Co2AlGe (P4/mmm) was studied in PBEsol, where its lowest zone-centre optic mode frequency (negative when imaginary) equals 159.0 cm^-1.
Within r2SCAN, Sc2InAl3N6 (P3m1) is found to have a ΔE<sub>f</sub> of -1.32 eV atom⁻¹.